First-principles data

Formula  Symmetry  Case  Theory  Remark  Result
intermetallic SrGa₂  P6/mmm, No. 191  +4.5% [1-100] uniaxial strain, lateral dimensions fixed  MACE-MPA-0 (machine-learned potential)  -  total energy per atom referenced to zero strain 14.49 meV per atom; axial stress under uniaxial loading (tensile positive) 3.623 GPa
In₃As₂Sb  Immm, No. 71  biaxially strained by +3% in the (001) plane, cell otherwise fixed  PET-OMAD-S (machine-learned potential)  -  total energy per atom referenced to zero strain 16.08 meV per atom; average in-plane stress (tensile positive) 3.296 GPa
intermetallic Hf₃IrPdIn₃  P-6, No. 174  biaxially strained by +2% in the (11-20) plane, cell otherwise fixed  r2SCAN meta-GGA  doubtful  total energy per atom referenced to zero strain 13.33 meV per atom
SiO₂  P6₃22, No. 182  under uniaxial strain of -2% in the [1-100] direction  r2SCAN meta-GGA  -  total energy per atom referenced to zero strain 1.776 meV per atom; axial stress under uniaxial loading (tensile positive) -1.390 GPa
As₂SSe₂  R-3m, No. 166  under uniaxial strain of +1.2% in the [11-20] direction  r2SCAN+D3(BJ)  -  total energy per atom referenced to zero strain 1.089 meV per atom; axial stress under uniaxial loading (tensile positive) 1.338 GPa
HfTiRh6In4  Amm2  +1% biaxial strain in the (001) plane  PET-MAD-S 1.6 (machine-learned potential)  doubtful: it relaxed to a cell whose proportions differ from the given one's by over 8%  total energy per atom referenced to zero strain 2.160 meV per atom; average in-plane stress (tensile positive) 2.116 GPa
La₆GdSe₈ (lanthanum gadolinium selenide)  Fm-3m, No. 225  biaxially strained by -3.6% in the (001) plane, cell otherwise fixed  PET-OMat-S (machine-learned potential)  -  total energy per atom referenced to zero strain 42.69 meV per atom; average in-plane stress (tensile positive) -7.056 GPa
intermetallic AgIn₅  Cmmm, No. 65  biaxially strained by +1.6% in the (100) plane, cell otherwise fixed  PET-OMat-S (machine-learned potential)  doubtful: it relaxed to a cell whose proportions differ from the given one's by over 8%  total energy per atom referenced to zero strain 3.191 meV per atom; average in-plane stress (tensile positive) 1.198 GPa
D03 Fe₃Al  -  (111) biaxial strain, ε = +2%  PET-OMat-S (machine-learned potential)  -  total energy per atom referenced to zero strain 9.517 meV per atom; average in-plane stress (tensile positive) 6.186 GPa
full-Heusler MnCo₂Al  -  (110) biaxial strain, ε = +1.6%  MACE-MPA-0 (machine-learned potential)  -  total energy per atom referenced to zero strain 6.889 meV per atom; average in-plane stress (tensile positive) 5.684 GPa
La4NiPdN4  Cmmm  +3.6% biaxial strain in the (001) plane  r2SCAN meta-GGA  -  total energy per atom referenced to zero strain 30.30 meV per atom; average in-plane stress (tensile positive) 7.305 GPa
intermetallic Co₂Pd₆Ni  Fmmm, No. 69  (001) biaxial strain, ε = +0.75%  MACE-MPA-0 (machine-learned potential)  -  total energy per atom referenced to zero strain 0.965 meV per atom; average in-plane stress (tensile positive) 1.434 GPa